Relaxed structures from a DFT study of P on As's site at the Ga core of the Lomer edge dislocation in GaAs (F-43m)

They can include metastable forms and reference structures, such as a clean host or a free molecule. Learned potentials proposed many of the starting structures, and made any amorphous part.

The defect in the dipole's cell (As279Ga280P, charge +2), relaxed in r2SCAN:
560
Lattice="19.9079 -20.1493 -2.0116 19.9108 20.1493 1.9971 0 0 16.0337" pbc="T T T"
Ga 19.947 -18.003 -0.005
As 22.041 -16.561 -0.007
As 18.072 -16.511 -0.008
Ga 20.444 -12.252 -0.007
Ga 24.437 -12.282 -0.008
Ga 16.548 -12.146 -0.006
Ga 12.633 -11.984 -0.005
As 26.513 -10.882 -0.01
As 18.534 -10.757 -0.006
As 22.457 -10.815 -0.009
As 10.615 -10.68 -0.004
As 14.64 -10.682 -0.006
Ga 8.607 -6.71 -0.003
Ga 12.626 -6.711 -0.005
Ga 16.517 -6.576 -0.006
Ga 20.383 -6.485 -0.008
Ga 24.386 -6.471 -0.01
Ga 28.471 -6.376 -0.011
Ga 32.58 -6.376 -0.012
As 10.616 -5.424 -0.004
As 6.726 -5.227 -0.003
As 14.511 -5.234 -0.005
As 18.367 -5.044 -0.007
As 22.325 -5.03 -0.008
As 26.36 -4.974 -0.01
As 34.692 -4.975 -0.012
As 30.526 -4.853 -0.011
Ga 12.471 -1.479 -0.004
Ga 8.733 -1.428 -0.004
Ga 1.522 -0.751 -0.001
Ga 5.505 -0.803 -0.002
Ga 15.765 -0.844 -0.006
Ga 19.716 -0.75 -0.007
Ga 23.736 -0.7 -0.009
Ga 37.317 -0.699 -0.014
Ga 27.823 -0.621 -0.01
Ga 33.229 -0.62 -0.012
As 19.549 -19.401 1.998
Ga 18.292 -15.097 1.997
Ga 22.258 -15.138 1.998
As 20.329 -13.672 1.997
As 24.352 -13.742 1.991
As 16.477 -13.52 1.999
Ga 18.539 -9.367 1.998
Ga 22.463 -9.371 1.995
Ga 26.505 -9.391 1.994
Ga 30.525 -9.395 1.993
Ga 10.615 -9.343 2
Ga 14.636 -9.345 2.001
As 8.602 -8.03 2.007
As 12.628 -8.029 2.006
As 16.582 -7.939 1.999
As 20.477 -7.905 1.997
As 24.468 -7.93 1.995
As 28.513 -7.872 1.993
Ga 10.614 -4.092 1.969
Ga 6.8 -3.886 2.012
Ga 14.44 -3.898 2.014
Ga 18.186 -3.641 2.001
Ga 22.143 -3.602 1.997
Ga 26.227 -3.52 1.994
Ga 34.826 -3.521 1.992
Ga 30.527 -3.361 1.993
As 5.114 -2.204 2.004
As 16.129 -2.219 2.011
As 20.058 -2.149 1.999
As 24.063 -2.117 1.996
As 36.988 -2.117 1.991
As 28.226 -2.023 1.994
As 32.826 -2.022 1.992
Ga 8.176 1.899 1.994
Ga 13.022 1.946 2.046
Ga 4.052 2.109 2.013
Ga 17.175 2.107 2.006
Ga 21.192 2.147 1.998
Ga 25.13 2.204 1.996
Ga 35.922 2.206 1.99
Ga 28.792 2.682 1.993
Ga 32.259 2.681 1.993
As 10.603 3.117 1.999
As 6.247 3.466 1.992
As 14.982 3.477 2
As 19.095 3.587 1.998
As 23.068 3.638 1.997
As 26.769 3.933 1.994
As 34.281 3.932 1.992
As 30.526 4.278 1.993
Ga 8.603 7.729 2.002
Ga 12.63 7.729 2.002
Ga 16.706 7.868 1.999
Ga 20.699 7.899 1.997
Ga 24.592 8.004 1.995
Ga 28.508 8.165 1.994
As 10.616 9.25 2
As 14.628 9.268 1.999
As 18.686 9.336 1.998
As 22.608 9.395 1.995
As 26.501 9.467 1.995
Ga 24.63 13.578 1.995
Ga 16.758 13.679 1.999
Ga 20.762 13.668 1.997
As 18.819 15.121 1.998
As 22.78 15.11 1.996
As 12.433 -2.568 2.095
As 8.806 -2.547 2.082
Ga 19.946 -18.002 4.002
As 22.041 -16.562 4
As 18.071 -16.511 4.001
Ga 20.443 -12.251 4.001
Ga 24.438 -12.286 3.997
Ga 16.549 -12.146 4.004
Ga 12.632 -11.983 4.004
As 26.512 -10.882 3.998
As 18.534 -10.756 4.003
As 22.458 -10.817 3.998
As 10.615 -10.677 4.006
As 14.64 -10.683 4.006
Ga 8.63 -6.685 4.006
Ga 12.598 -6.683 4.004
Ga 16.515 -6.576 4.005
Ga 20.381 -6.484 4.002
Ga 24.385 -6.471 3.999
Ga 28.471 -6.376 3.998
Ga 32.581 -6.376 3.997
As 10.612 -5.364 4.009
As 6.724 -5.232 4.018
As 14.511 -5.24 4.02
As 18.365 -5.045 4.006
As 22.324 -5.03 4.001
As 26.359 -4.974 3.999
As 34.692 -4.975 3.996
As 30.526 -4.853 3.997
Ga 5.533 -0.82 4.018
Ga 15.701 -0.818 4.014
Ga 1.529 -0.741 4.011
Ga 19.704 -0.743 4.003
Ga 23.734 -0.699 4
Ga 37.317 -0.699 3.995
Ga 27.822 -0.621 3.998
Ga 33.229 -0.62 3.996
As 7.728 0.542 4.005
As 13.501 0.545 4.016
As 3.669 0.701 4.01
As 17.564 0.702 4.004
As 21.591 0.748 4.001
As 25.625 0.818 4
As 35.426 0.819 3.994
As 29.282 1.346 3.998
As 31.768 1.345 3.997
Ga 10.61 4.65 4.012
Ga 6.412 4.912 4.006
Ga 14.826 4.922 4.007
Ga 18.883 5.012 4.002
Ga 22.85 5.052 4.001
Ga 26.678 5.304 3.999
Ga 34.373 5.303 3.996
Ga 30.526 5.576 3.997
As 8.582 6.221 4.005
As 12.647 6.218 4.003
As 16.793 6.414 4.002
As 20.813 6.477 4.001
As 24.664 6.63 3.999
As 28.515 6.835 3.999
As 32.536 6.835 3.997
Ga 14.638 10.758 4.003
Ga 18.682 10.78 4.002
Ga 22.605 10.786 3.999
Ga 26.506 10.805 4.001
As 16.675 12.22 4.003
As 20.667 12.248 4.001
As 24.562 12.214 4
As 12.63 12.277 4.004
Ga 19.002 16.549 4.003
Ga 22.966 16.519 3.999
As 21.087 18.002 4.003
Ga 9.402 -1.18 4.063
Ga 11.832 -1.182 4.063
As 19.55 -19.402 6.005
Ga 18.291 -15.096 6.006
Ga 22.258 -15.139 6.004
As 20.328 -13.673 6.005
As 24.347 -13.736 6.003
As 16.476 -13.52 6.008
Ga 18.537 -9.365 6.007
Ga 22.463 -9.373 6.004
Ga 26.504 -9.392 6.002
Ga 30.525 -9.396 6.001
Ga 10.615 -9.337 6.01
Ga 14.629 -9.336 6.006
As 8.606 -8.019 6.011
As 12.623 -8.019 6.009
As 16.581 -7.937 6.01
As 20.477 -7.906 6.006
As 24.467 -7.93 6.003
As 28.512 -7.873 6.002
Ga 10.615 -4.026 6.015
Ga 6.833 -3.856 6.014
Ga 14.401 -3.859 6.013
Ga 18.176 -3.629 6.007
Ga 22.14 -3.599 6.005
Ga 26.226 -3.519 6.003
Ga 34.826 -3.52 6.001
Ga 30.526 -3.36 6.001
As 8.79 -2.513 6.017
As 12.443 -2.517 6.017
As 5.11 -2.212 6.016
As 16.122 -2.213 6.011
As 20.056 -2.148 6.006
As 24.063 -2.117 6.004
As 36.987 -2.117 5.999
As 28.226 -2.022 6.003
As 32.826 -2.022 6
Ga 8.186 1.933 6.016
Ga 13.048 1.932 6.021
Ga 4.05 2.104 6.015
Ga 17.182 2.106 6.009
Ga 21.194 2.147 6.006
Ga 25.13 2.205 6.005
Ga 35.922 2.206 5.999
Ga 28.793 2.683 6.002
Ga 32.259 2.681 6.001
As 10.615 3.116 6.011
As 6.239 3.473 6.011
As 14.993 3.476 6.009
As 19.099 3.588 6.006
As 23.069 3.638 6.005
As 26.769 3.933 6.003
As 34.281 3.932 6.001
As 30.526 4.278 6.002
Ga 8.602 7.728 6.011
Ga 12.63 7.727 6.008
Ga 16.707 7.869 6.007
Ga 20.7 7.9 6.005
Ga 24.592 8.004 6.004
Ga 28.509 8.167 6.003
As 10.616 9.249 6.008
As 14.628 9.267 6.007
As 18.686 9.336 6.006
As 22.609 9.396 6.004
As 26.501 9.466 6.006
Ga 24.631 13.579 6.004
Ga 16.759 13.679 6.008
Ga 20.765 13.671 6.005
As 18.819 15.121 6.007
As 22.782 15.112 6.005
Ga 19.947 -18.002 8.009
As 22.041 -16.562 8.008
As 18.072 -16.511 8.009
Ga 20.443 -12.251 8.009
Ga 24.438 -12.286 8.01
Ga 16.546 -12.143 8.011
Ga 12.632 -11.981 8.012
As 26.512 -10.882 8.007
As 18.533 -10.757 8.01
As 22.458 -10.817 8.009
As 10.615 -10.676 8.013
As 14.637 -10.678 8.011
Ga 8.629 -6.677 8.014
Ga 12.601 -6.677 8.012
Ga 16.505 -6.565 8.011
Ga 20.378 -6.481 8.009
Ga 24.384 -6.47 8.007
Ga 28.47 -6.375 8.006
Ga 32.58 -6.376 8.005
As 10.615 -5.366 8.013
As 6.727 -5.222 8.014
As 14.505 -5.225 8.012
As 18.362 -5.041 8.009
As 22.323 -5.029 8.009
As 26.359 -4.974 8.007
As 34.691 -4.974 8.005
As 30.525 -4.853 8.005
Ga 9.401 -1.221 8.013
Ga 11.835 -1.224 8.013
Ga 5.545 -0.812 8.015
Ga 15.689 -0.814 8.011
Ga 1.531 -0.742 8.016
Ga 19.701 -0.742 8.01
Ga 23.733 -0.699 8.008
Ga 37.317 -0.698 8.003
Ga 27.822 -0.621 8.007
Ga 33.229 -0.62 8.004
As 7.748 0.537 8.014
As 13.486 0.535 8.011
As 3.671 0.699 8.016
As 17.561 0.7 8.01
As 21.59 0.747 8.009
As 25.625 0.818 8.009
As 35.426 0.819 8.003
As 29.282 1.345 8.006
As 31.768 1.345 8.005
Ga 10.616 4.652 8.013
Ga 6.405 4.92 8.014
Ga 14.83 4.921 8.011
Ga 18.884 5.012 8.01
Ga 22.85 5.053 8.01
Ga 26.678 5.305 8.007
Ga 34.372 5.304 8.005
Ga 30.526 5.576 8.006
As 8.582 6.221 8.014
As 12.651 6.22 8.012
As 16.795 6.416 8.011
As 20.814 6.478 8.01
As 24.664 6.63 8.009
As 28.516 6.836 8.007
As 32.535 6.836 8.005
Ga 14.638 10.757 8.012
Ga 18.683 10.782 8.01
Ga 22.607 10.788 8.008
Ga 26.511 10.813 8.007
As 16.675 12.22 8.012
As 20.668 12.249 8.009
As 24.562 12.217 8.01
As 12.63 12.276 8.012
Ga 22.969 16.522 8.011
Ga 19.003 16.552 8.011
As 21.086 18.002 8.01
As 19.549 -19.402 10.013
Ga 18.292 -15.096 10.013
Ga 22.258 -15.138 10.011
As 20.329 -13.672 10.013
As 24.352 -13.742 10.015
As 16.476 -13.52 10.014
Ga 18.537 -9.365 10.014
Ga 22.461 -9.37 10.011
Ga 26.504 -9.391 10.01
Ga 30.525 -9.395 10.009
Ga 10.615 -9.337 10.016
Ga 14.629 -9.336 10.016
As 8.606 -8.019 10.016
As 12.623 -8.018 10.015
As 16.581 -7.938 10.012
As 20.476 -7.904 10.012
As 24.467 -7.93 10.011
As 28.512 -7.872 10.01
Ga 10.615 -4.026 10.011
Ga 6.833 -3.856 10.013
Ga 14.401 -3.859 10.011
Ga 18.176 -3.629 10.012
Ga 22.14 -3.599 10.012
Ga 26.226 -3.519 10.011
Ga 34.826 -3.52 10.009
Ga 30.526 -3.36 10.009
As 8.79 -2.513 10.009
As 12.443 -2.517 10.009
As 5.11 -2.212 10.014
As 16.122 -2.213 10.01
As 20.056 -2.148 10.013
As 24.063 -2.117 10.012
As 36.987 -2.117 10.007
As 28.226 -2.022 10.011
As 32.826 -2.022 10.009
Ga 8.186 1.934 10.012
Ga 13.047 1.932 10.002
Ga 4.05 2.104 10.017
Ga 17.182 2.106 10.011
Ga 21.194 2.147 10.012
Ga 25.13 2.205 10.013
Ga 35.922 2.206 10.007
Ga 28.792 2.682 10.01
Ga 32.259 2.681 10.01
As 10.615 3.117 10.015
As 6.239 3.474 10.018
As 14.993 3.475 10.014
As 19.099 3.588 10.014
As 23.069 3.638 10.013
As 26.769 3.933 10.011
As 34.281 3.932 10.009
As 30.526 4.278 10.01
Ga 8.602 7.729 10.016
Ga 12.63 7.727 10.016
Ga 16.707 7.87 10.015
Ga 20.7 7.901 10.014
Ga 24.594 8.007 10.012
Ga 28.509 8.168 10.011
As 10.616 9.249 10.017
As 14.628 9.267 10.016
As 18.687 9.337 10.015
As 22.609 9.397 10.013
As 26.503 9.471 10.011
Ga 24.639 13.587 10.012
Ga 16.759 13.68 10.016
Ga 20.766 13.671 10.014
As 18.819 15.122 10.014
As 22.781 15.11 10.013
Ga 19.946 -18.003 12.016
As 22.041 -16.561 12.016
As 18.072 -16.511 12.017
Ga 20.443 -12.251 12.017
Ga 24.436 -12.282 12.015
Ga 16.549 -12.146 12.018
Ga 12.632 -11.983 12.02
As 26.513 -10.881 12.015
As 18.534 -10.756 12.018
As 22.457 -10.815 12.015
As 10.615 -10.677 12.02
As 14.64 -10.683 12.017
Ga 8.63 -6.685 12.021
Ga 12.598 -6.683 12.02
Ga 16.515 -6.576 12.017
Ga 20.381 -6.484 12.016
Ga 24.385 -6.47 12.015
Ga 28.471 -6.375 12.014
Ga 32.581 -6.376 12.013
As 10.612 -5.363 12.017
As 6.725 -5.231 12.01
As 14.511 -5.24 12.004
As 18.365 -5.044 12.013
As 22.324 -5.03 12.016
As 26.359 -4.974 12.015
As 34.692 -4.974 12.013
As 30.526 -4.853 12.014
Ga 9.402 -1.18 11.963
Ga 11.832 -1.182 11.963
Ga 5.533 -0.82 12.012
Ga 15.701 -0.818 12.007
Ga 1.529 -0.742 12.022
Ga 19.704 -0.744 12.016
Ga 23.734 -0.699 12.016
Ga 37.317 -0.699 12.011
Ga 27.822 -0.621 12.015
Ga 33.229 -0.62 12.013
As 7.728 0.541 12.023
As 13.501 0.545 12.007
As 3.669 0.701 12.022
As 17.564 0.702 12.015
As 21.591 0.747 12.017
As 25.625 0.818 12.017
As 35.426 0.819 12.011
As 29.282 1.345 12.014
As 31.768 1.345 12.014
Ga 10.61 4.649 12.014
Ga 6.412 4.912 12.023
Ga 14.827 4.922 12.016
Ga 18.884 5.012 12.017
Ga 22.85 5.053 12.017
Ga 26.678 5.304 12.015
Ga 34.372 5.304 12.013
Ga 30.526 5.576 12.014
As 8.582 6.221 12.022
As 12.648 6.218 12.021
As 16.794 6.415 12.019
As 20.813 6.478 12.018
As 24.664 6.63 12.015
As 28.515 6.836 12.014
As 32.536 6.836 12.013
Ga 14.639 10.759 12.019
Ga 18.683 10.782 12.02
Ga 22.607 10.789 12.017
Ga 26.511 10.813 12.016
As 16.676 12.22 12.02
As 20.668 12.249 12.018
As 24.563 12.217 12.014
As 12.63 12.277 12.02
Ga 22.968 16.523 12.015
Ga 19.003 16.552 12.018
As 21.086 18.002 12.017
As 12.433 -2.569 13.93
As 8.806 -2.547 13.944
As 19.55 -19.4 14.022
Ga 18.292 -15.097 14.022
Ga 22.258 -15.139 14.021
As 20.329 -13.673 14.021
As 24.347 -13.736 14.02
As 16.476 -13.52 14.023
Ga 18.539 -9.366 14.023
Ga 22.463 -9.371 14.02
Ga 26.505 -9.391 14.019
Ga 30.525 -9.395 14.018
Ga 10.615 -9.343 14.026
Ga 14.636 -9.344 14.021
As 8.602 -8.03 14.02
As 12.628 -8.029 14.018
As 16.583 -7.939 14.023
As 20.477 -7.905 14.021
As 24.468 -7.93 14.019
As 28.513 -7.872 14.018
Ga 6.8 -3.886 14.016
Ga 14.441 -3.899 14.01
Ga 18.186 -3.641 14.019
Ga 22.143 -3.602 14.02
Ga 26.227 -3.52 14.019
Ga 34.826 -3.521 14.017
Ga 30.527 -3.361 14.018
As 5.115 -2.204 14.025
As 16.129 -2.219 14.01
As 20.058 -2.149 14.02
As 24.063 -2.117 14.02
As 36.989 -2.117 14.016
As 28.226 -2.022 14.019
As 32.826 -2.022 14.017
Ga 8.173 1.897 14.036
Ga 13.021 1.947 13.976
Ga 4.051 2.109 14.019
Ga 17.175 2.107 14.013
Ga 21.192 2.147 14.02
Ga 25.129 2.205 14.021
Ga 35.922 2.206 14.015
Ga 28.792 2.682 14.019
Ga 32.259 2.681 14.018
As 10.602 3.117 14.027
As 6.247 3.467 14.036
As 14.982 3.477 14.023
As 19.095 3.588 14.022
As 23.068 3.638 14.021
As 26.769 3.933 14.019
As 34.281 3.932 14.017
As 30.526 4.279 14.018
Ga 8.603 7.729 14.025
Ga 12.63 7.729 14.022
Ga 16.706 7.868 14.023
Ga 20.699 7.9 14.022
Ga 24.592 8.004 14.019
Ga 28.509 8.167 14.019
As 10.616 9.25 14.025
As 14.629 9.268 14.024
As 18.686 9.336 14.023
As 22.608 9.396 14.021
As 26.501 9.466 14.017
Ga 24.631 13.58 14.02
Ga 16.759 13.679 14.024
Ga 20.765 13.671 14.023
As 18.819 15.121 14.022
As 22.782 15.112 14.02
Ga 10.614 -4.093 14.057
P 7.696 0.597 16.032
As 13.525 0.619 16.028
As 3.656 0.719 16.033
As 17.582 0.716 16.027
As 21.594 0.749 16.026
As 25.626 0.818 16.025
As 35.427 0.819 16.02
As 29.282 1.345 16.023
As 31.768 1.345 16.022
Ga 10.617 4.655 16.029
Ga 6.406 4.924 16.032
Ga 14.823 4.923 16.028
Ga 18.882 5.011 16.026
Ga 22.849 5.052 16.026
Ga 26.678 5.304 16.023
Ga 34.373 5.303 16.021
Ga 30.526 5.576 16.022
As 8.583 6.222 16.03
As 12.648 6.223 16.029
As 16.792 6.413 16.028
As 20.812 6.477 16.026
As 24.663 6.63 16.024
As 28.515 6.835 16.023
As 32.536 6.835 16.021
Ga 14.638 10.758 16.028
Ga 18.682 10.78 16.027
Ga 22.605 10.786 16.025
Ga 26.506 10.805 16.022
As 16.675 12.22 16.028
As 20.667 12.248 16.026
As 24.562 12.214 16.024
As 12.63 12.277 16.029
Ga 19.002 16.549 16.027
Ga 22.966 16.519 16.027
As 21.087 18.002 16.023
